PET-OMat-S (machine-learned potential) predicts that hexagonal CuGdSb (#194) has an enthalpy of formation of -0.72 eV/atom.
HSE06 hybrid DFT predicts that RbFeTe2 (C2/c) has a calculated minimum direct band gap of 1.530 eV and a highest spin magnetic moment among all atomic sites of 3.562 μB.